Crystal; Symmetry; Case; Functional; Remark; Result
monoclinic ordered In0.125Ga0.875N; No. 8; interstitial H, optimal growth conditions for forming the defect; r2SCAN with HSE06 band edges; -; "E_f(q = +1, EF = E_VBM) 0.18 eV; E_f(q = -1, EF = E_VBM) 5.22 eV"
rocksalt SnTe; No. 225; dilute Mn solute; r2SCAN+rVV10; "it replaces Sn; with a chemical potential of -0.49 eV for the replaced atom"; heat of solution with respect to the pure elemental solute -0.73 eV
tetragonal Ta5Te2(001) surface; No. 139; terminated by Te over Ta; r2SCAN+rVV10; -; work function φ 3.84 eV
orthorhombic GeO8Y4(110) surface; No. 62; terminated by YO over O, from the bulk band edges; HSE06; -; ionisation energy 5.17 eV